DFT-PBE run on Al2GaInN4 (Cm, no. 8), neutral Ga monovacancy (site 1 of 2), 32-atom cell finished: total magnetization of the cell = 3 μB, maximum atom-resolved spin moment = 0.488 μB
DFT-PBE run on InO8Si2Ta (I-4m2, no. 119), Pb replacing In, 1 in 4 finished: total magnetization of the cell = 0.929 μB, maximum atom-resolved spin moment = 0.185 μB
DFT (LDA) run on cubic zinc fluorozirconate, neutral Zr monovacancy, 32-atom cell finished: total magnetization of the cell = 4 μB, maximum atom-resolved spin moment = 0.474 μB
DFT-PBEsol run on AlInN2 (P3m1, no. 156), neutral Al monovacancy, 36-atom cell (remark: doubtful: the moment doesn't fit the electron count, so bands are partly filled on this k-mesh) finished: total magnetization of the cell = 2.871 μB, maximum atom-resolved spin moment = 0.424 μB
DFT-HSE06 run on AsIn3P2 (Cm, no. 8), neutral In monovacancy (next to 2 As and 2 P), 30-atom cell (remark: doubtful) finished: total magnetization of the cell = 3 μB
mBJ run on MgO3Zn2 (Imm2, no. 44), Mn replacing Zn, 1 in 10 finished: total magnetization of the cell = 5 μB, maximum atom-resolved spin moment = 4.413 μB
DFT-PBEsol run on arsenopyrite iron arsenide sulfide, neutral As monovacancy, 36-atom cell (remark: doubtful: the moment doesn't fit the electron count, so bands are partly filled on this k-mesh) finished: total magnetization of the cell = 0.607 μB, maximum atom-resolved spin moment = 0.328 μB
HSEsol run on Al3BN4 (P-43m, no. 215), Hg replacing B, 1 in 4 (remark: doubtful) finished: total magnetization of the cell = 0.249 μB, maximum atom-resolved spin moment = 0.024 μB
DFT-PBE run on In3O6Sc (R3, no. 146), Zn replacing In (site 3 of 3), 1 in 12 finished: total magnetization of the cell = 1 μB, maximum atom-resolved spin moment = 0.119 μB
DFT-r2SCAN run on O3PbS3Sb2 (Cm, no. 8), Ge replacing Sb, 1 in 6 finished: total magnetization of the cell = 1 μB, maximum atom-resolved spin moment = 0.361 μB
DFT-PBEsol run on AlN4Sc3 (Pm-3m, no. 221), neutral N monovacancy (next to 6 Sc), 32-atom cell (remark: doubtful) finished: total magnetization of the cell = 0.209 μB, maximum atom-resolved spin moment = 0.014 μB
DFT-PBE run on WO3 (tungstia) (P-42_1m, no. 113), N replacing O (next to 1 W), 4.17% N finished: total magnetization of the cell = 1 μB, maximum atom-resolved spin moment = 0.417 μB
DFT-PBEsol run on As2Te3, neutral Te-on-As antisite in a sheet, 30-atom cell (remark: doubtful: it relaxed to a cell whose proportions differ from the given one's by over 8%) finished: total magnetization of the cell = 1 μB, maximum atom-resolved spin moment = 0.169 μB
DFT-PBEsol run on GeN8Si3Zn4 (P1, no. 1), neutral Zn monovacancy (site 1 of 4), 32-atom cell finished: total magnetization of the cell = 2 μB, maximum atom-resolved spin moment = 0.246 μB
DFT-PBEsol run on Al5AsP4 (I-4, no. 82), neutral Al antisite on the As site, 40-atom cell finished: total magnetization of the cell = 1.999 μB, maximum atom-resolved spin moment = 0.163 μB
DFT-PBEsol run on Li3TaO4 (trilithium tantalate) (Pmn2_1, no. 31), neutral Ta interstitial, 32-atom cell finished: total magnetization of the cell = 1 μB
DFT-r2SCAN run on rhombohedral bismuth iron oxide, neutral Bi monovacancy, 30-atom cell finished: total magnetization of the cell = 1 μB, maximum atom-resolved spin moment = 3.958 μB
PBE+D3 run on Al2Ga5InSe8 (P3m1, no. 156), Cl replacing Se (site 2 of 8), 4.17% Cl (remark: doubtful) finished: total magnetization of the cell = 0.408 μB, maximum atom-resolved spin moment = 0.060 μB
DFT-PBE run on Ge5N8Si (Pm, no. 6), Bi replacing Ge (site 2 of 5), 1 in 10 (remark: doubtful) finished: total magnetization of the cell = 0.497 μB, maximum atom-resolved spin moment = 0.069 μB
r²SCAN+rVV10 run on NbO4Sb (Pna2_1, no. 33), neutral Nb interstitial, 48-atom cell finished: total magnetization of the cell = 1 μB, maximum atom-resolved spin moment = 0.278 μB
PBE+U run on orthorhombic lanthanum scandium oxide (Pnma, no. 62), Ti replacing Sc, 25% Ti finished: total magnetization of the cell = 1 μB, maximum atom-resolved spin moment = 0.821 μB
WC run on Li2HfO3 (lithium metahafnate) (C2/m, no. 12), Nb replacing Hf, 25% Nb (remark: doubtful: the moment doesn't fit the electron count, so bands are partly filled on this k-mesh) finished: total magnetization of the cell = 0.889 μB, maximum atom-resolved spin moment = 0.353 μB
AM05 run on AlCu2GaS4 (P-3m1, no. 164), neutral F at an interstitial site, 32-atom cell finished: total magnetization of the cell = 0.965 μB, maximum atom-resolved spin moment = 0.169 μB
HSE06+D3(BJ)-ATM run on Al5As6Ga (Pmm2, no. 25), neutral As monovacancy (site 2 of 4), 24-atom cell (remark: doubtful) finished: total magnetization of the cell = 0.500 μB, maximum atom-resolved spin moment = 0.054 μB
WC run on CdSnO3 (C2/m), neutral Cd vacancy, 30-atom cell finished: total magnetization of the cell = 2 μB, maximum atom-resolved spin moment = 0.423 μB
DFT-PBE run on calcite-type gallium orthoborate, N replacing O, 16.7% N finished: total magnetization of the cell = 1 μB, maximum atom-resolved spin moment = 0.439 μB
PW91 run on Al2GaLa3O9 (P-3m1, no. 164), neutral La monovacancy (site 1 of 2), 45-atom cell (remark: doubtful) finished: total magnetization of the cell = 0.007 μB, maximum atom-resolved spin moment = 0.000 μB
DFT-PBE run on FeH6Sr2 (Fm-3m, no. 225), neutral Fe interstitial, 36-atom cell (remark: doubtful: the moment doesn't fit the electron count, so bands are partly filled on this k-mesh) finished: total magnetization of the cell = 2.646 μB, maximum atom-resolved spin moment = 2.005 μB
DFT-PBE run on N8Si3Ti3 (P-6, no. 174), Ga replacing Si, 1 in 9 (remark: doubtful: the moment doesn't fit the electron count, so bands are partly filled on this k-mesh) finished: total magnetization of the cell = 0.708 μB, maximum atom-resolved spin moment = 0.150 μB
rSCAN run on cubic strontium titanium trioxide, neutral Ti antisite on the Sr site, 40-atom cell (remark: doubtful) finished: total magnetization of the cell = 2 μB
DFT-r2SCAN run on ferroelectric PS3Sn, neutral S antisite on the P site (site 2 of 2), 40-atom cell finished: total magnetization of the cell = 1 μB, maximum atom-resolved spin moment = 0.397 μB
DFT-r2SCAN run on LuBi2O4Cl (P4/mmm), neutral Bi interstitial, 32-atom cell finished: total magnetization of the cell = 1 μB, maximum atom-resolved spin moment = 0.466 μB